{"compound": "the reaction HBr* + O* → OH* + Br* on Mo(111)", "method": "rev-vdW-DF2", "TS Br···H distance (bond cleavage) [Å]": 1.46, "H-O bond length in the transition state (forming bond) [Å]": 2.13, "ν‡ (magnitude of the imaginary frequency, fixed slab) [1/cm]": 70, "net adsorbate charge at the transition state from Bader analysis [e]": -1.13, "ΔZPE‡ (forward) [eV]": 0.00}
{"compound": "dissociation of adsorbed HBr into adsorbed Br and H on Al-terminated Al3Ti(110)", "method": "rev-vdW-DF2", "TS Br···H distance (bond cleavage) [Å]": 1.62, "ν‡ (magnitude of the imaginary frequency, fixed slab) [1/cm]": 129, "net adsorbate charge at the transition state from Bader analysis [e]": -0.36, "ΔZPE‡ (forward) [eV]": -0.07}
{"compound": "reaction HBr* → Br* + H* on Si/Ti-terminated C54-TiSi2(131) (axes a < b < c)", "method": "rev-vdW-DF2", "remark": "the saddle is mainly another motion than the bond's breaking", "TS Br···H distance (bond cleavage) [Å]": 1.47, "ν‡ (magnitude of the imaginary frequency, fixed slab) [1/cm]": 289, "net adsorbate charge at the transition state from Bader analysis [e]": -0.07, "ΔZPE‡ (forward) [eV]": -0.03}
{"compound": "the reaction HBr* → Br* + H* on Si-terminated TiSi(210) (axes b < c < a)", "method": "rev-vdW-DF2", "remark": "the saddle is mainly another motion than the bond's breaking", "TS Br···H distance (bond cleavage) [Å]": 1.46, "ν‡ (magnitude of the imaginary frequency, fixed slab) [1/cm]": 332, "net adsorbate charge at the transition state from Bader analysis [e]": -0.03, "ΔZPE‡ (forward) [eV]": -0.04}